Computed values

With r2SCAN meta-GGA, we obtain for orthorhombic Bi2TeO6 in Ccce an electron band mass of 0.52 mₑ.

Calculations on monoclinic In4Ga2AlAsSb6 in Cm with HISS yield an electron band mass of 0.06 mₑ.

With r2SCAN+rVV10, we obtain for trigonal Hf2PtS3Se3 in P3m1 an electron band mass of 0.46 mₑ.

Calculations on tetragonal Na2MgSiTe4 in I-42m with DFT (PBEsol) yield an electron band mass of 0.30 mₑ.

With AM05, we obtain for tetragonal CsKCd2Cl4Br2 in I4/mmm an electron band mass of 0.21 mₑ.

Calculations on orthorhombic Ba2CaS3 in Immm with r2SCAN meta-GGA (remark: doubtful) yield an electron band mass of 0.44 mₑ.

Calculations on monoclinic MgCdZnO3 in P21/m with DFT-LDA yield an electron band mass of 0.20 mₑ.

Calculations on rhombohedral LiFeZr2O6 in R3 with vdW-DF-cx+U (remark: doubtful) yield an electron band mass of 4.25 mₑ.